1. N$_{2}$NbTa in Pmm2: optB86b-vdW density of states within about 0.2 eV of the Fermi energy 0.061 states/eV per atom